DFT results

Q: What does PBEsol give for MnFe3Ni3Co (Pmm2)?
A: The DOS within ~0.4 eV of E_F is 1.204 states/eV per atom, the spin polarisation near the Fermi level is -30.63 % and the maximum spin magnetic moment on a single atom is 2.852 Bohr magnetons.

Q: What does PBEsol give for NbWAl10 (R-3) (+1% uniaxial strain along [0001])?
A: The DOS within ~0.4 eV of E_F is 0.227 states/eV per atom, the energy difference ΔE with respect to the unstrained lattice is 1.193 meV atom⁻¹ and the applied uniaxial stress (σ > 0 for tension) is 2.432 GPa.

Q: What does PBE give for Fe13Sn3 (Pm-3m) (at 5 GPa)?
A: The DOS within ~0.4 eV of E_F is 0.893 states/eV per atom, the spin polarisation near the Fermi level is -19.26 % and the maximum spin magnetic moment on a single atom is 2.514 Bohr magnetons.

Q: What does WC give for SrLaCuO4 (Cmcm)?
A: The DOS within ~0.4 eV of E_F is 0.255 states/eV per atom.

Q: What does PBE give for Mg2ScV (Pmmm) (antiferromagnetic order between adjacent (001) planes)?
A: The DOS within ~0.4 eV of E_F is 0.876 states/eV per atom, the maximum spin magnetic moment on a single atom is 2.426 Bohr magnetons and the energy difference E − E_FM (reference initialized as FM) is -68.90 meV per V atom.

Q: What does PBEsol+D3(BJ) give for Ca3Cu2O4Cl2 (I4/mmm)?
A: The DOS within ~0.4 eV of E_F is 0.146 states/eV per atom.

Q: What does r2SCAN+rVV10 give for MoReS2Te2 (Imm2)?
A: The DOS within ~0.4 eV of E_F is 0.408 states/eV per atom.

Task: estimate the PBE result for Pd2Te2SeS (P3m1) (P3m1 order with 12% unlike pairs).
Answer: DOS within ~0.4 eV of E_F 0.452 states/eV per atom